Calculated properties

Q: What does ensemble Monte Carlo (on r2SCAN's valleys corrected by HSE06) give for Ga3AlP4 (P-43m, cubic)?
A: The 600 K electron drift velocity under an applied field of 100 kV/cm is 0.54 10⁷ cm/s.

Task: estimate the ensemble Monte Carlo (on r2SCAN's valleys corrected by HSE06, with an input set by hand) result for monoclinic ZrO2 (P21/c) (bands: hse06, direction: fastest, kelvin: 600, field: 100, length: 50, alpha: 0.07) (remark: with an input chosen by hand).
Answer: 600 K electron drift velocity under an applied field of 100 kV/cm 0.08 10⁷ cm/s, average electron energy at 100 kV/cm and 600 K 0.079 eV, transient electron drift velocity averaged over the initial 50 nm at 100 kV/cm and 600 K 0.08 10⁷ cm/s and MC-simulated electron mobility μn along the applied field at T = 600 K 8 cm² V⁻¹ s⁻¹